Fm3̄m Cu(111)/Pnma BiF₃(010)
functional: r2SCAN+rVV10
minimum interfacial distance: 2.10 Å
interface dipole barrier: -0.339 eV